crystal & case & theory & remark & result \\
\hline
anatase phase of TiO$_{2}$ & (100)-oriented film under +3% biaxial strain, space group Imma & LDA & not checked against measurements & ΔE$_{strain}$ relative to the unstrained structure 54.1 meV per formula unit; mean in-plane stress σ$_{∥}$ (tension positive) 8.1 GPa \\
MgO with the sodium chloride structure & (001) film coherently strained to VN, space group I4/mmm & LDA & not checked against measurements & ΔE$_{strain}$ relative to the unstrained structure 37.2 meV per formula unit; mean in-plane stress σ$_{∥}$ (tension positive) -12.6 GPa; biaxial epitaxial strain η (negative = compressive, positive = tensile) -2.81 % \\
Ti-site-substituted SrTiO$_{3}$ in the perovskite structure (1 Hf per 4 f.u.) & (001) epilayer with +3% biaxial strain, sp. gr. P2 & GGA-PBEsol & not checked against measurements; for one orientation of the dopants; its symmetry isn't settled & ΔE$_{strain}$ relative to the unstrained structure 83.4 meV per formula unit; mean in-plane stress σ$_{∥}$ (tension positive) 5.9 GPa \\
Sr$_{4}$Ti$_{3}$O$_{10}$ (Ruddlesden-Popper) & (001) film at 0% biaxial strain, space group Cmce & GGA-PBEsol & not checked against measurements & ΔE$_{strain}$ relative to the unstrained structure 0.0 meV per formula unit; mean in-plane stress σ$_{∥}$ (tension positive) 0.0 GPa \\
perovskite cell of 4 SrTiO$_{3}$ units with co-substitution of 1 Sr by La and 1 Ti by Al & (001) epilayer commensurately strained on LaNiO$_{3}$, most stable atomic arrangement identified, sp. gr. P2 & GGA-PBEsol & not checked against measurements; for one orientation of the dopants & ΔE$_{strain}$ relative to the unstrained structure 19.7 meV per formula unit; mean in-plane stress σ$_{∥}$ (tension positive) -4.4 GPa; biaxial epitaxial strain η (negative = compressive, positive = tensile) -1.66 % \\
TiO$_{2}$:Al (rutile, 2 Al_Ti + 1 V_O in 16 f.u.) & most stable candidate in the search, +1% biaxially strained (001) layer with monoclinic Cm symmetry & r2SCAN+rVV10 & not checked against measurements; the rutile cell can't hold a distortion that may lower it & ΔE$_{strain}$ relative to the unstrained structure 6.6 meV per formula unit; mean in-plane stress σ$_{∥}$ (tension positive) 3.2 GPa \\
anatase cell of 8 TiO$_{2}$ units with 1 of its titanium atoms replaced by silicon & (101) epitaxial film at a biaxial misfit strain of 0%, P$\bar{4}$2m phase & r2SCAN+rVV10 & not checked against measurements & ΔE$_{strain}$ relative to the unstrained structure 0.0 meV per formula unit; mean in-plane stress σ$_{∥}$ (tension positive) 0.0 GPa \\
perovskite-phase SrHfO$_{3}$ & (110) epitaxial film at a biaxial misfit strain of 0%, P$\bar{1}$ phase & LDA & not checked against measurements & ΔE$_{strain}$ relative to the unstrained structure 0.6 meV per formula unit; mean in-plane stress σ$_{∥}$ (tension positive) -0.1 GPa \\
perovskite-phase GdScO$_{3}$ & biaxially strained (001) film, ε = 0%, Pnma structure & GGA-PBEsol & not checked against measurements; functionals give different space groups & ΔE$_{strain}$ relative to the unstrained structure 0.1 meV per formula unit; mean in-plane stress σ$_{∥}$ (tension positive) -0.1 GPa \\
Ca$_{3}$Ti$_{2}$O$_{7}$ (Ruddlesden-Popper) & (001) film at -2% biaxial strain, space group Cmc21 & GGA-PBEsol & not checked against measurements & ΔE$_{strain}$ relative to the unstrained structure 80.2 meV per formula unit; mean in-plane stress σ$_{∥}$ (tension positive) -4.3 GPa \\
perovskite-phase CaZrO$_{3}$ & (001) thin film, +3% in-plane biaxial strain, Cc symmetry & GGA-PBEsol & not checked against measurements & ΔE$_{strain}$ relative to the unstrained structure 108.7 meV per formula unit; mean in-plane stress σ$_{∥}$ (tension positive) 5.6 GPa \\
germanium-alloyed rutile TiO$_{2}$ containing 1 Ge in place of Ti per 8 formula units & (110) epitaxial film at a biaxial misfit strain of -2%, C2/m phase & GGA-PBEsol & not checked against measurements; for one orientation of the dopants & ΔE$_{strain}$ relative to the unstrained structure 45.7 meV per formula unit; mean in-plane stress σ$_{∥}$ (tension positive) -12.1 GPa \\
Ba$_{2}$ZrO$_{4}$ (Ruddlesden-Popper) & (001) film at -2% biaxial strain, space group Cmce & LDA & not checked against measurements & ΔE$_{strain}$ relative to the unstrained structure 75.9 meV per formula unit; mean in-plane stress σ$_{∥}$ (tension positive) -5.2 GPa \\
Sr-site-substituted SrTiO$_{3}$ in the perovskite structure (4 Ca per 8 f.u.) & one quasi-random cell, (001) film at +3% biaxial strain, space group Pm & LDA & not checked against measurements; the perovskite cell's tilts and polarity may come from its cation order; for one orientation of the dopants & ΔE$_{strain}$ relative to the unstrained structure 65.6 meV per formula unit \\
rutile TiO2 with 1 Hf for Ti in 8 formula units & (110) film at -2% biaxial strain, space group C2/m & GGA-PBEsol & not checked against measurements; for one orientation of the dopants & ΔE$_{strain}$ relative to the unstrained structure 37.3 meV per formula unit; mean in-plane stress σ$_{∥}$ (tension positive) -10.3 GPa \\
rutile-type TiO$_{2}$ & (100) epilayer at 50% of the lattice-matching strain for MoO$_{2}$, SG C2 & GGA-PBEsol & not checked against measurements; its symmetry isn't settled & ΔE$_{strain}$ relative to the unstrained structure 35.9 meV per formula unit; mean in-plane stress σ$_{∥}$ (tension positive) -4.3 GPa; in-plane lattice-mismatch strain via basal parameter a (negative if compressive) 2.75 %; strain applied to the film plane via the c lattice parameter (tension positive) -2.82 % \\
perovskite SrSnO3 & (001) film at 0% biaxial strain, space group Pnma & LDA & not checked against measurements & ΔE$_{strain}$ relative to the unstrained structure 0.0 meV per formula unit; mean in-plane stress σ$_{∥}$ (tension positive) 0.1 GPa \\
rutile TiO2 & (111) film strained 25% of the way to the lattice of WO2, space group C2/c & LDA & not checked against measurements & ΔE$_{strain}$ relative to the unstrained structure 11.2 meV per formula unit; mean in-plane stress σ$_{∥}$ (tension positive) 3.8 GPa; in-plane lattice-mismatch strain via basal parameter a (negative if compressive) 1.69 %; strain applied to the film plane via the c lattice parameter (tension positive) -1.41 % \\
Be-alloyed rock-salt MgO containing 1 Be in place of Mg per 16 formula units & film orientation: (001), biaxial strain: +1%, space group: Cm, No. 8 & LDA & not checked against measurements & ΔE$_{strain}$ relative to the unstrained structure 3.5 meV per formula unit; mean in-plane stress σ$_{∥}$ (tension positive) 3.1 GPa \\
TiO$_{2}$:Al (rutile, 2 Al_Ti + 1 V_O in 16 f.u.) & (101) epilayer commensurately strained on SnO$_{2}$, most stable atomic arrangement identified, sp. gr. P1 & r2SCAN+rVV10 & not checked against measurements; the rutile cell can't hold a distortion that may lower it; for one orientation of the dopants & ΔE$_{strain}$ relative to the unstrained structure 124.0 meV per formula unit; mean in-plane stress σ$_{∥}$ (tension positive) 11.8 GPa; in-plane lattice-mismatch strain via basal parameter a (negative if compressive) 3.92 %; strain applied to the film plane via the c lattice parameter (tension positive) 8.85 % \\
rock-salt MgO with 2 Be for Mg in 16 formula units & one quasi-random cell, (111) film at -2% biaxial strain, space group P1 & GGA-PBEsol & not checked against measurements & ΔE$_{strain}$ relative to the unstrained structure 16.1 meV per formula unit; mean in-plane stress σ$_{∥}$ (tension positive) -7.3 GPa \\
Ruddlesden-Popper Ca2TiO4 & (001) film at 0% biaxial strain, space group Pbca & GGA-PBEsol & not checked against measurements & ΔE$_{strain}$ relative to the unstrained structure 0.0 meV per formula unit; mean in-plane stress σ$_{∥}$ (tension positive) 0.0 GPa \\
TiO$_{2}$:Sc (rutile, 2 Sc_Ti + 1 V_O in 8 f.u.) & film orientation: (001), biaxial strain: +2%, configuration: lowest-energy found, space group: Imm2 & GGA-PBEsol & not checked against measurements & ΔE$_{strain}$ relative to the unstrained structure 21.0 meV per formula unit; mean in-plane stress σ$_{∥}$ (tension positive) 4.9 GPa \\
MgO with the sodium chloride structure & (001) epitaxial film at a biaxial misfit strain of +2%, I4/mmm phase & r2SCAN+rVV10 & not checked against measurements & ΔE$_{strain}$ relative to the unstrained structure 15.7 meV per formula unit; mean in-plane stress σ$_{∥}$ (tension positive) 6.5 GPa \\
Be-alloyed rock-salt MgO containing 2 Be in place of Mg per 16 formula units & (001)-oriented film epitaxially constrained to the TiN lattice, one special quasirandom structure, space group P1 & GGA-PBEsol & not checked against measurements & ΔE$_{strain}$ relative to the unstrained structure 0.3 meV per formula unit; mean in-plane stress σ$_{∥}$ (tension positive) 0.9 GPa; biaxial epitaxial strain η (negative = compressive, positive = tensile) 0.34 % \\
rutile TiO$_{2}$ with 1 Ti replaced by Al and 1 by Ta in a supercell of 8 formula units & (101) epilayer commensurately strained on SnO$_{2}$, most stable atomic arrangement identified, sp. gr. P1 & LDA & not checked against measurements; for one orientation of the dopants & ΔE$_{strain}$ relative to the unstrained structure 136.7 meV per formula unit; mean in-plane stress σ$_{∥}$ (tension positive) 13.2 GPa; in-plane lattice-mismatch strain via basal parameter a (negative if compressive) 3.82 %; strain applied to the film plane via the c lattice parameter (tension positive) 8.99 % \\
rutile-type TiO$_{2}$ & (111) film coherently strained to SnO$_{2}$, space group Cc & r2SCAN+rVV10 & not checked against measurements & ΔE$_{strain}$ relative to the unstrained structure 141.8 meV per formula unit; mean in-plane stress σ$_{∥}$ (tension positive) 12.3 GPa; in-plane lattice-mismatch strain via basal parameter a (negative if compressive) 3.56 %; strain applied to the film plane via the c lattice parameter (tension positive) 8.48 % \\
perovskite CaHfO3 & (110) film at +2% biaxial strain, space group Pnma & r2SCAN+rVV10 & not checked against measurements & ΔE$_{strain}$ relative to the unstrained structure 26.8 meV per formula unit; mean in-plane stress σ$_{∥}$ (tension positive) 3.9 GPa \\
perovskite cell of 4 SrTiO$_{3}$ units with co-substitution of 1 Sr by La and 1 Ti by Al & epitaxial (001) film at a biaxial strain of +1%, most stable of the arrangements tested, P1 structure & r2SCAN+rVV10 & not checked against measurements; for one orientation of the dopants & ΔE$_{strain}$ relative to the unstrained structure 19.0 meV per formula unit; mean in-plane stress σ$_{∥}$ (tension positive) 3.7 GPa \\
perovskite LaScO3 & (111) film at +2% biaxial strain, space group P21/c & r2SCAN+rVV10 & not checked against measurements & ΔE$_{strain}$ relative to the unstrained structure 38.2 meV per formula unit; mean in-plane stress σ$_{∥}$ (tension positive) 4.9 GPa \\
tin-alloyed rutile TiO$_{2}$ containing 1 Sn in place of Ti per 8 formula units & (101) film coherently strained to IrO$_{2}$, space group P$\bar{1}$ & GGA-PBEsol & not checked against measurements; for one orientation of the dopants & ΔE$_{strain}$ relative to the unstrained structure 23.1 meV per formula unit; mean in-plane stress σ$_{∥}$ (tension positive) -5.9 GPa; in-plane lattice-mismatch strain via basal parameter a (negative if compressive) -3.25 %; strain applied to the film plane via the c lattice parameter (tension positive) 6.07 % \\
perovskite-phase SrTiO$_{3}$ & (110) film coherently strained to SrRuO$_{3}$, space group Cc & r2SCAN+rVV10 & not checked against measurements; its symmetry isn't settled & ΔE$_{strain}$ relative to the unstrained structure 1.0 meV per formula unit; mean in-plane stress σ$_{∥}$ (tension positive) 1.0 GPa; biaxial epitaxial strain η (negative = compressive, positive = tensile) 0.32 % \\